Calculated properties

Task: estimate the r²SCAN+U result for Ba15CaCu8O24 (C2).
Answer: total magnetic moment per atom 0.00 μB/atom

Q: What does r²SCAN+rVV10 give for Ba₃O (Cmme, no. 67)?
A: The D_calc is 3.28 g/cm³, the ΔE vs. competing phases is 57 meV atom⁻¹, the E_coh per atom is 3.74 eV atom⁻¹ and the N(E_F) is 0.76 per eV per atom.

Q: What does r2SCAN meta-GGA give for Fe₂Si₃ (P-3m1, no. 164)?
A: The bulk modulus is 226 GPa.

Q: What does r2SCAN meta-GGA give for Ca5In3 (I4/mcm)?
A: The G-modulus is 16 GPa and the Young's modulus is 40 GPa.

Q: What does r²SCAN, against HSE06's band edges give for a Zn-on-Si substitution in NiSi₆₄ (R-3m, no. 166)?
A: The acceptor transition level relative to the valence band maximum is 0.03 eV and the min(E_T − E_V, E_C − E_T) for the deepest defect level is 0.03 eV.

Task: estimate the r2SCAN meta-GGA result for Sr₂Ni₉Sb (Cmmm, no. 65) (remark: the magnetic order is undecided).
Answer: maximum on-site magnetic moment 0.61 μB, saturation magnetisation μ_0M_s 0.17 T, magnitude of the spin polarisation P at the Fermi energy 58 % and energy gain of the FM state over the most stable alternative spin configuration 0.0 meV per magnetic atom

Task: estimate the r2SCAN meta-GGA result for Mn₅Cd₂Si (I4/mmm, no. 139) (remark: the magnetic order is undecided).
Answer: total magnetic moment per atom 0.34 μB/atom

Task: estimate the r2SCAN meta-GGA result for wurtz-stannite Li₂CdGeO₄.
Answer: total magnetic moment per atom 0.00 μB/atom

Task: estimate the r²SCANh result for Ag₄Ir₃V(SO₄)₈ (P-1, no. 2) (remark: the magnetic order is undecided).
Answer: total magnetic moment per atom 0.04 μB/atom

Experimentally, Ga2O3 (C2/m) has a formation enthalpy of -1079 kJ/mol.
Q: What does PBE0 give for corundum-type gallia?
A: The formation enthalpy is -1.94 eV atom⁻¹.

Task: estimate the the study of a defect (r²SCAN, against HSE06's band edges) result for interstitial S in Y3BiO6 (R-3).
Answer: ΔH_f of the defect at E_F = E_VBM + E_g/2 in its most favorable growth limit 1.44 eV and energy to form the interstitial from its elemental reservoir at a mid-gap Fermi level 0.69 eV

Task: estimate the r2SCAN meta-GGA result for an Al interstitial in BaNiO₂ (Cmcm, no. 63) (remark: with one Ni atom pushed out of its site).
Answer: binding energy E_b of one inserted Al atom 0.62 eV, voltage on addition of one Al atom 0.21 V and ΔV on adding one Al atom 37.9 Å³

Q: What does r²SCAN+rVV10 give for YVB₄(010) (Pbam, no. 55)?
A: The γ_surf is 3.07 J m-2.

Q: What does r2SCAN meta-GGA give for BaNiSi₂ (Cmcm, no. 63)?
A: The total magnetic moment per atom is 0.00 μB/atom.

Q: What does HSE06 hybrid DFT give for Ag₈FeSb₇S₈ (Cm, no. 8)?
A: The theoretical band-gap energy is 0.11 eV.

Task: estimate the r²SCAN+rVV10 result for FeRh₂Se₄ (C2/m, no. 12).
Answer: formation enthalpy -0.44 eV atom⁻¹